B3LYP-D4/C-PCM predicts that the second transition state in the aqueous oxidation of the Si-Ge bond of SiH(GeH3)(OH)-GeH3 (a cluster model of SiGe) by H2O2 with NH3 (3 further explicit waters, etchant at 1 mol/L, its parts already together, multistep oxidation; at this point: Ge-O forms, Si-Ge breaks, O-O breaks and H transfer) has a Si-Ge distance (bond to the leaving group) of 2.568 Å and a magnitude of the imaginary frequency of 409 cm-1.

HSE06 on r2SCAN geometries gives an In atom (bonded to 5 O; 3.58 Å from the defect) at an O vacancy holding one H (charge +1; as H on metal; the missing O was bonded to 2 In and 2 Ga; nearest metals Ga at 1.9 Å, In at 2.1 Å, In at 2.3 Å, Ga at 2.5 Å and Ga at 3.7 Å) in amorphous indium-gallium oxide (1:2 In:Ga) (remark: such values missed their lab check, which had only other elements; a learned potential made the glass; the structure isn't a minimum in HSE06) a quadrupole coupling C_Q of ¹¹⁵In of 211 MHz.

HISS gives near-interface As vacancy in HfO₂/GaAs(110) (depth 7.1 Å into GaAs from interface 1 (top GaAs(110)/HfO₂ interface), bonded to 4 Ga) (remark: one site in one model; the defect moves or rebonds away from this site; the same calculation in HSE06 missed its lab check) a transition level above valence band of GaAs (-1/-3) of 1.11 eV.

PBE0-D3(BJ)/SMD//B3LYP-D4 gives the aqueous cleavage of the Si-N bond of Si(NH2)2(OH)-NHSiH3 (a cluster model of silicon nitride) by NH2OH (by its O) (3 further explicit waters, etchant at 1 mol/L, a second alternative to the lowest path found, associative path) (remark: this method missed its lab check; rough, as a constrained structure stands in for a saddle; ωB97M-V's Si-N barriers are far below those from measured etch rates) a Gibbs energy barrier at 25 °C (largest rise from the reactants or any minimum reached first) of 68.4 kJ/mol.

r2SCAN+rVV10 gives the reaction Si-O + HF → Si-F + H-O of one molecule with one Si-O bond in amorphous phase of Na₂Si₂O₅ (one representative site, d(Si–O) = 1.64 Å, ∠Si–O–Si = 130°, attacked Si bound to 4 O, leaving O to 2 Si) (remark: a learned potential made the glass; other bonds change too; the highest of 2 saddles) a zero-point correction to the transition-state energy (relative to the free gas and the empty glass) of 0.07 eV.

RPBE//rev-vdW-DF2 predicts that the loss of the CH₃CH(CH₃)NC(CH₃)NC(CH₃)CH₃ ligand from Ni(CH₃CH(CH₃)NC(CH₃)NC(CH₃)CH₃)* to give Ni* + CH₃CH(CH₃)NC(CH₃)NC(CH₃)CH₃* on the Al termination of NiAl(100) (remark: this method puts whole depositions too far uphill) has a reaction energy (each species adsorbed separately) of -0.24 eV.

rev-vdW-DF2 predicts that CHOH adsorbed on Ru(0001) precovered with 2.9 tmm per nm² (1.02 nm² cell, tmm: trimethylenemethane) (remark: this method missed its lab check on clean surfaces; an adsorbed state may be short-lived) has a formation energy (against CH4(g), H2O(g) and H2(g)) of 1.74 eV and a change in adsorption energy from the clean surface (positive if weaker) of 0.59 eV.

a collision-limit estimate on PBE0-D3(BJ) predicts that the gas-phase reaction WOF4(NCMe) → WOF4 + MeCN (NCMe: acetonitrile) (remark: not checked against measurements) has a log10 of an upper bound on the high-pressure rate constant in s⁻¹ (200 °C) of 9.5, a log10 of an upper bound on the high-pressure rate constant in s⁻¹ (300 °C) of 10.9 and a log10 of an upper bound on the high-pressure rate constant in s⁻¹ (400 °C) of 11.8.

DFT-r2SCAN predicts that Cu replacing Ta at the (11-21) twin boundary in TaN with the WC structure (lowest-energy site, one solute atom per 0.66 nm²) has a shortest Cu-N distance from the solute of 2.00 Å, a shortest Cu-Ta distance from the solute of 2.65 Å, a Bader charge of the Cu solute of 0.30 e and a Voronoi volume of the Cu solute of 12.6 Å³.

PBEsol ΔSCF on r2SCAN geometries gives the oxygen-beryllium pair (O_N–Be_B) in hexagonal boron nitride (at the measured lattice, charge 0, atom: O with 2 B at 1.44 Å and 1 Be at 1.58 Å, part of the defect) (remark: such values missed their lab check) a core-level O 1s binding-energy shift (relative to O on N's site at charge +1) of -1.98 eV.

DFT (LDA) gives lithium-substituted bulk Zn₀.₆₇Mg₀.₃₃O in the graphite-like hexagonal phase (sheets held planar, 8.33% of cations substituted, compensated by removing 4.17% of the oxygen) (no applied stress, one SQS realization with cell contents Zn₂₈Mg₁₆Li₄O₄₆) (remark: not checked against measurements) a lattice constant a of 3.416 Å and a lattice constant c of 4.269 Å.

RPBE-D3(0) on r2SCAN+rVV10 geometries gives one Ar atom on free-standing graphene with a trivacancy (remark: r2SCAN+rVV10 missed its lab check on the few such cases measured) an adsorption energy (in its physisorption well, negative if bound) of -0.080 eV.